| Formula | Space group | Functional | Elastic Debye temperature [K] |
|---|---|---|---|
| CoCs₂Cl₆ | Fm3̄m | DFT-PBEsol | 139.1 |